DFT results

* cubic ordered Si<sub>0.5</sub>Sn<sub>0.5</sub> (space group I2<sub>1</sub>3, cubic): TM cell volume per atom 22.1 Å³ per atom